First-principles data

Q: What does r2SCAN + spin-orbit coupling give for NbRh3 in P63/mmc (r2SCAN structure)?
A: The product ρλ of resistivity and mean free path (constant mean free path, along a) is 9.93 ×10⁻¹⁶ Ω m², the product ρλ of resistivity and mean free path (constant mean free path, along c) is 8.38 ×10⁻¹⁶ Ω m² and the product ρλ of resistivity and mean free path (constant mean free path, from the conductivity's mean over directions) is 9.36 ×10⁻¹⁶ Ω m².

Task: estimate the HSE06 result for a C dopant on a N site (C_N) in zinc-blende boron nitride (charge 0, spin 1/2, about C3v symmetry, nucleus: B with 4 N at 1.56 to 1.58 Å, 4.03 Å from the atom with the most spin, mean of 3 alike) (remark: in a test radical the isotropic part was over 25% off the all-electron value).
Answer: isotropic ¹¹B hyperfine coupling a 3.69 MHz and axial ¹¹B hyperfine coupling b (A∥ = a + 2b) 1.80 MHz

Task: estimate the detailed balance with unit sticking on rev-vdW-DF2 result for Ni(111) with adsorbed Ni(CH2CHCH2)2 (remark: this method missed its lab check on binding energies).
Answer: log10 of the desorption rate constant in s⁻¹ (200 °C) -4.6, log10 of the desorption rate constant in s⁻¹ (300 °C) -0.7 and log10 of the desorption rate constant in s⁻¹ (400 °C) 2.0

Q: What does HSE06 at r2SCAN's lattice give for interstitial N in diamond cubic Si in Fd-3m (charge +1, C2v symmetry)?
A: The bond length N-Si (the shortest at the defect, 64-site cell, one k-point) is 1.690 Å.

Q: What does PBEsol give for interstitial C at the coincidence interface of Pnma NiSi(010) with Ta-terminated WC-type TaN(0001) (solute coverage 1 atom per 1.42 nm², 5:19 coincidence cell, 7.4° rotation, TaN strained 3.5% and -3%) (remark: the same calculation in r2SCAN missed its lab check; an idealized interface, with no sites tried inside the TaN; the conductor would break within itself first)?
A: The Rice-Wang change in the work of separation per solute atom (negative if embrittling) (solute on the TaN fracture surface) is -0.59 eV.

Q: What does HSE06 on r2SCAN geometries give for an In atom (bonded to 6 O at 2.10 to 2.50 Å) in amorphous indium zinc oxide with an atomic In:Zn ratio of 5:1 (quenched structure 1, no defects) (remark: such values missed their lab check, which had only other elements; a learned potential made the glass)?
A: The quadrupole coupling C_Q of ¹¹⁵In is 147 MHz.

Task: estimate the LAK on r2SCAN geometries result for a Ga atom (bonded to 4 O; 3.83 Å from the defect) at an O vacancy holding one H (charge -1; as H on metal; the missing O was bonded to 2 In and 1 Ga; nearest metals Ga at 1.8 Å, In at 2.2 Å, Zn at 2.7 Å, Ga at 3.0 Å and In at 3.2 Å) in InGaZnO4 (amorphous, low density, 4.75 g/cm³) (remark: such values missed their lab check; a learned potential made the glass; it may ionize in a larger cell; metals trap two of the electrons, and in HSE06 such forms are almost never as stable as charge +1).
Answer: quadrupole coupling C_Q of ⁷¹Ga -10.2 MHz

Task: estimate the PBE0-D3(BJ)//ωB97X-D3(BJ) result for CH2FBr → CH2F + Br (gas phase) (remark: not checked against measurements).
Answer: bond dissociation energy at 0 K 2.91 eV

Task: estimate the optB88-vdW//rev-vdW-DF2 result for the reaction Ru(Me-amd)2(CO)2* + O* → Ru(Me-amd)2(CO)* + CO2* on Ru(0001) (Me-amd: N,N'-dimethylacetamidinate) (remark: this method puts whole depositions too far uphill).
Answer: reaction energy (each species adsorbed separately) 0.07 eV

Q: What does LDA on r2SCAN+rVV10 geometries give for an antipolar Pbca HfO2 (100) slab in vacuum (6 cation layers) (Miller indices referred to a 10.0 × 5.2 × 5.0 Å cell, under -3% biaxial strain, clean surfaces) (remark: not checked against measurements)?
A: The energy of the equally strained crystal that it was cut from relative to the bulk monoclinic (P21/c) phase without strain is 72.5 meV per cation.

Q: What does optB86b-vdW on r2SCAN geometries give for Ni impurity in Ti2N (dititanium nitride) in P42/mnm (chemical potentials bounded by the elemental phases or spontaneous vacancy formation, competing compounds not considered) (remark: not checked against measurements)?
A: The equilibrium activation energy of diffusion as an interstitial, from its most stable site (Ti-rich) is 0.88 eV and the equilibrium activation energy of diffusion as an interstitial, from its most stable site (N-rich) is 2.46 eV.

Task: estimate the RPBE//PBE0-D3(BJ) result for the gas-phase reaction AlCpI2 → AlCpI + I (remark: not checked against measurements).
Answer: reaction enthalpy at 298 K 260.0 kJ/mol

Q: What does CCSD(T)//ωB97X-D3(BJ) give for Sr(OH)(g) + e⁻ → Sr(g) + OH⁻(g) (remark: not checked against measurements)?
A: The thermochemical threshold energy at 0 K is 2.25 eV.

Task: estimate the HISS result for a N-site vacancy (V_N) in AlN (aluminum nitride) (μ_tot(q = -1) = 0 μB, μ_tot(q = -2) = 1 μB) (remark: the spin is unsure; a lower electronic state was found; the carrier changes its orbital on the way; from an extrapolated curve; such barriers missed their lab check, and real ones can be far lower).
Answer: classical capture barrier from the configuration-coordinate curves (electron capture at charge -1) 0.06 eV

Task: estimate the r2SCAN+rVV10 result for the reaction Si-CH3 + HF → Si-F + CH4 of one molecule with one Si-CH3 bond in hydrogenated amorphous silicon carbide (SiC:H) with 42% H (modelled as Si40C44H60) (at one 1.89 Å bond picked for a low product, with the attacked Si bonded to 4 C, and the leaving C to 3 H and 1 Si at angles of 104°, 109° and 122° to the bond) (remark: the glass is a bond-switching model).
Answer: zero-point correction to the energy of the molecule beside the bond before it reacts (relative to the free gas and the empty glass) 0.05 eV, zero-point correction to the transition-state energy (relative to the free gas and the empty glass) -0.02 eV and zero-point correction to the reaction energy (from the free gas and the empty glass, with the by-product removed to the gas) 0.03 eV

Q: What does r2SCAN+rVV10 give for SiH3 adsorbed on bare NiAl(110) (coverage 1.08 per nm², intact) (remark: this method missed its lab check)?
A: The adsorption energy (negative if bound) is -2.77 eV.

Q: What does HSE06-D3(BJ)//r2SCAN+rVV10 with a CCSD(T) cluster correction give for the reaction N-H* + SiCl4 → N-SiCl3* + HCl (first ligand exchange) on α-cristobalite SiO2(101) with NH2 at an areal density of 4.9 × 10¹⁴ cm⁻² (simulation cell of area 1.63 nm²) (remark: r2SCAN+rVV10 missed its lab check on barriers; the surface is metastable, as it has a lower form)?
A: The activation barrier (from the adsorbed state) is 0.29 eV, the transition-state energy (relative to the separated reactants) is -0.12 eV, the reverse barrier (from the adsorbed products) is 0.29 eV and the overall barrier (largest rise from any state to a later one, desorption included) is 0.29 eV.

Task: estimate the r2SCAN-D4//ωB97X-D3(BJ) result for gaseous OsO4 (name: osmium tetroxide) (remark: not checked against measurements).
Answer: vertical electron affinity 1.53 eV, adiabatic electron affinity 2.05 eV and anion vertical detachment energy 2.30 eV

Task: estimate the ωB97X-D3(BJ) result for gaseous LaCl2Br⁺ (doublet, cation of: bromodichlorolanthanum).
Answer: shortest La-Cl distance (center to ligand) 2.496 Å, longest La-Cl distance (center to ligand) 2.627 Å, La-Br distance 2.823 Å, smallest Br-La-Cl angle 61 degrees, largest Br-La-Cl angle 109 degrees and Cl-La-Cl angle 111 degrees

Task: estimate the RPBE//rev-vdW-DF2 result for the formation of Al(CH3CH(CH2)CH3)2* and Me-amd* from Al(CH3CH(CH2)CH3)2(Me-amd)* on an IrAl(110) slab terminated by aluminum and iridium (Me-amd: N,N'-dimethylacetamidinate) (remark: the saddle has no imaginary mode on a rigid slab; the top lies below the separated reactants or products).
Answer: activation barrier from the adsorbed reactant -0.05 eV and energy of the transition state relative to the gas-phase reactant 0.03 eV

Q: What does ωB97M-V//ωB97X-D3(BJ) give for the gas-phase dissociation Hf(OtBu)3⁻ → Hf(OtBu)2⁻ + OtBu (remark: not checked against measurements)?
A: The dissociation energy at 0 K is 5.12 eV.

Task: estimate the ωB97M-V//ωB97X-D3(BJ) result for the gas-phase dissociative electron attachment e⁻ + ZnFCl → ZnF + Cl⁻ (remark: not checked against measurements).
Answer: thermochemical threshold energy at 0 K 0.81 eV

Q: What does r²SCAN give for interstitial C next to interstitial H in C in Fd-3m (charge -1, Cs symmetry, local vibrational mode: the 6th highest of 7 found about its light atoms, an asymmetric C-C-C stretch)?
A: The isotope shift of the harmonic wavenumber (¹³C in place of ¹²C at the defect's C) is -29.0 cm-1.

Q: What does transition-state theory on r2SCAN+rVV10 give for the reaction BuNH2 → C4H10N* + H* (by C-H scission; BuNH2 = butylamine) on bare Cu(111) (0.88 nm² cell, gas at 10 Pa) (remark: this method missed its lab check on sticking probabilities)?
A: The Arrhenius activation energy of the reaction from the adsorbed state (250 °C) is 1.14 eV, the log10 of the prefactor of the reaction from the adsorbed state in s⁻¹ (250 °C) is 13.5, the log10 of the rate constant of the reaction from the adsorbed state in s⁻¹ (250 °C) is 2.5 and the log10 of the reaction probability per collision (250 °C) is -4.1.

Task: estimate the r²SCAN result for monoclinic β-Ga2O3 (C2/m) with 2.5% of the Ga atoms replaced by Ta (9.5×10²⁰ cm⁻³) (ordered array of neutral impurities, 6 nearest-neighbor O, pure host's r2SCAN lattice, spin-orbit coupling neglected) (remark: not checked against measurements).
Answer: magnetic moment per dopant 0.99 μB, magnetic moment on Ta 0.71 μB and magnetic moment on Ta's neighbors 0.00 μB

Task: estimate the HSE06 result for a Mg dopant on a Sn site (Mg_Sn) in rutile tin dioxide (charge -1, spin 1/2, about Cs symmetry, nucleus: Sn with 6 O at 2.06 to 2.07 Å, 4.82 Å from the atom with the most spin, mean of 2 alike) (remark: the isotropic part lacks core polarization).
Answer: principal ¹¹⁹Sn hyperfine value (smallest in size) 11.7 MHz, principal ¹¹⁹Sn hyperfine value (middle in size) 13.8 MHz and principal ¹¹⁹Sn hyperfine value (largest in size) 13.9 MHz

Q: What does transition-state theory on ωB97M(2)//PBE0-D3(BJ) give for the gas-phase reaction SiH2Br2 + H2O → SiH2Br(OH) + HBr (remark: not checked against measurements; the barrier from the reactants' complex may be much higher)?
A: The log10 of the rate per molecule in s⁻¹ under 100 Pa of the co-reactant (200 °C) is -3.3, the log10 of the rate per molecule in s⁻¹ under 100 Pa of the co-reactant (300 °C) is -2.3 and the log10 of the rate per molecule in s⁻¹ under 100 Pa of the co-reactant (400 °C) is -1.5.

Task: estimate the rev-vdW-DF2 result for In in place of one Ta atom 0.8 Å below the Si-terminated TaSi2(10-12) surface (In relaxes off the site) (remark: this method missed its lab check on pure metals).
Answer: substitution energy (In taken from gaseous InH3 minus 3/2 H2, Ta returned to solid Ta) -0.62 eV and segregation energy (from the like site 4.2 Å deep, negative if this site is favored) -2.92 eV

Task: estimate the r2SCAN+rVV10 result for a freestanding (101)-oriented Hf0.5Zr0.5O2 thin film 6 cation layers thick, cut from the ferroelectric orthorhombic Pca2_1 phase (polar axis along c, alternating Hf and Zr planes, 1 OH⁻ adsorbed on the positive surface and 1 H⁺ on the negative surface per 37 Å² cell) (remark: not checked against measurements; sensitive to the arrangement of H; the k-mesh can miss a band edge).
Answer: ionisation energy (polarization's positive face) 6.24 eV, ionisation energy (polarization's negative face) 6.20 eV, electron affinity (polarization's positive face) 1.89 eV, electron affinity (polarization's negative face) 1.86 eV and calculated band gap (counting any surface states) 4.3 eV

Task: estimate the HSE06 result for Sc-substituted polar orthorhombic ZrO2 with Sc on 18.8% of cation sites and 4.69% of the O sites vacant to compensate it (zero stress, single Zr26Sc6O61 SQS, single domain, axis 1 ∥ long axis, axis 3 ∥ P (fluorite reference)) (remark: not checked against measurements; the polar phase is strongly distorted; a more distorted form of the stress-free polar phase is lower).
Answer: elastic constant C44 47 GPa, elastic constant C55 51 GPa and elastic constant C66 78 GPa

Q: What does ωB97M-V//ωB97X-D3(BJ) give for the gas-phase dissociation HfCl4(OH2)⁺ → HfCl3(OH2) + Cl⁺ (remark: not checked against measurements)?
A: The dissociation energy at 0 K is 7.93 eV.

Q: What does a collision-limit estimate on r2SCAN-D4//PBE0-D3(BJ) give for the gas-phase reaction Mg(mmp)2 → Mg(mmp) + mmp (mmp: 1-methoxy-2-methyl-2-propoxo) (remark: not checked against measurements)?
A: The log10 of an upper bound on the high-pressure rate constant in s⁻¹ (200 °C) is -28.8, the log10 of an upper bound on the high-pressure rate constant in s⁻¹ (300 °C) is -20.0 and the log10 of an upper bound on the high-pressure rate constant in s⁻¹ (400 °C) is -13.8.